rev-vdW-DF2 gives the decomposition of surface-bound CH3CCHC to surface-bound CH2CCHC and hydrogen adatom on Ru(10-15) a stretched C-H bond length in the TS geometry (bond breaking) of 1.65 Å, a magnitude of the TS imaginary frequency with the slab atoms held fixed of 822 cm^-1, a Bader charge on the adsorbate in the transition state (net) of -0.85 e and a ZPVE correction to the forward barrier height of -0.12 eV. rev-vdW-DF2 predicts that the step in which adsorbed CH3C(O)O and adsorbed O react to give adsorbed CH2C(O)O and adsorbed OH on Mo(111) has a stretched C-H bond length in the TS geometry (bond breaking) of 1.45 Å, a r(H···O) of the newly forming bond in the transition structure of 1.19 Å, a magnitude of the TS imaginary frequency with the slab atoms held fixed of 1139 cm^-1, a Bader charge on the adsorbate in the transition state (net) of -1.82 e and a ZPVE correction to the forward barrier height of -0.13 eV.